Simulation summary

Compound	Case	Method	Remark	Kinetic energy of the retained atoms at the end of the 574 fs run [eV]	Potential-energy increase ΔEp in the final frame, at 574 fs [eV]	Energy dissipated by the damping representing the surrounding solid by the end of the 574 fs run [eV]
Si(100)-(2×1), with one Br on each dimer atom	one impact of a neutral 25 eV Ar atom, incident along the normal, aimed at a point 0.1 Å from the middle of the widest gap between the top atoms, on a line that passes 1.90 Å from Si 1.2 Å below the top and 0.15 Å from Si 2.5 Å below the top, slab at 0 K	r2SCAN molecular dynamics	the slab is thin for this impact; one trajectory, not a mean	2.75	13.27	8.92